Computed values

Na5Ir4O12 (P-1); r²SCAN; heat of formation -1.22 eV per atom
Zr3Be4Si2 (P-3m1); r²SCAN; B_0 137 GPa
Mg2Pd5Si (Pbam), (001) surface; RPBE; RPBE-calculated hydrogen adsorption energy ΔE_H* -0.24 eV
YIn2B3O9 (C2/c); HSE06; net magnetization 0.00 Bohr magnetons per atom